Computed values

BaMn2Sn2 in I4/mmm, +2.25% shear strain between [100] and [001] by hybrid DFT (HSE06) → density of states within about 0.2 eV of the Fermi energy 0.121 states/eV per atom, largest single-site spin moment (m_max) 4.535 μB, strain energy per atom 1.537 meV/atom, shear stress component 0.802 GPa
Rb2TlKH4 in Cmmm by WC → electron effective mass m* 0.52 m₀
Nb2PtAl3 intermetallic in #65, +1% biaxial strain in the (001) plane by DFT (r2SCAN) → volume 16.0 Å³ per atom
ordered In2S2Te0.5Se0.5 in #44 by DFT-PBEsol (remark: without LO-TO splitting) → maximum zone-center phonon frequency (no LO-TO splitting) 337 cm^-1
RhPSe in #198, at 10 GPa by HSE12s → volume 15.3 Å³ per atom
ZrRu2Si in Fm-3m, -2% uniaxial strain along [001] by hybrid DFT (HSE06) → calculated smallest direct gap 0.772 eV
rock-salt GaN in Fm-3m, -2% biaxial strain in the (111) plane by TM → strain energy per atom 11.22 meV/atom, average of the two in-plane principal stresses (tension taken as positive) -11.20 GPa
yttrium titanium tantalum oxide YTi2TaO8 in #119, on the lattice of LaTi2TaO8 by HSE06+BSE → binding energy of the lowest zero-momentum exciton 0.432 eV, BSE refractive index at 589 nm 2.321